DFT results

PBEsol on HSE06 geometries gives a defect pair of B replacing Al and Zr replacing Al in w-aluminium nitride (charge -1, spin 1, about Cs symmetry, nucleus: Al with 4 N at 1.90 to 1.91 Å, 2.97 Å from the atom with the most spin, mean of 2 alike) (remark: sensitive to the k-mesh) an aluminum-27 nuclear quadrupole coupling eQV_zz/h of 3.78 MHz and a local spin population from Voronoi analysis of 0.106 electrons.
r2SCAN on HSE06 geometries predicts that vanadium replacing Al in corundum (aluminum(III) oxide) (charge 0, spin 1, about C3 symmetry, nucleus: Al with 6 O at 1.85 to 1.97 Å, 3.52 Å from the atom with the most spin, mean of 6 alike) has an aluminum-27 nuclear quadrupole coupling eQV_zz/h of 2.14 MHz and a local spin population from Voronoi analysis of 0.002 electrons.
PBEsol on HSE06 geometries gives a defect pair of Al replacing La and a vacant O site in hexagonal lanthanum sesquioxide (space group P3̄m1) (charge -1, spin 1/2, on the O site with 4 La at a mean 2.39 Å, about Cs symmetry, nucleus: Al with 3 O at 1.84 to 1.86 Å, part of the defect, 3.93 Å from the atom with the most spin) an aluminum-27 nuclear quadrupole coupling eQV_zz/h of 7.52 MHz and a local spin population from Voronoi analysis of -0.005 electrons.